{"formula": "Pt4 Rh5 (001) surface", "sg": "I4/mmm", "case": "5.8 Å film", "xc": "PBEsol", "work function [eV]": 5.4}
{"formula": "As1 Ba1 Ge1 (11-20) surface", "sg": "P-6m2", "case": "4.6 Å film", "xc": "r²SCAN+SOC", "work function [eV]": 3.1}
{"formula": "C1 P1 Ru2 Y1 (100) surface", "sg": "Cmcm", "case": "5.6 Å film", "xc": "r2SCAN", "work function [eV]": 4.0}
{"formula": "Hg1 Mg1 Tl1 Y1 (110) surface", "sg": "F-43m", "case": "12.7 Å film", "xc": "HISS+SOC", "work function [eV]": 4.0}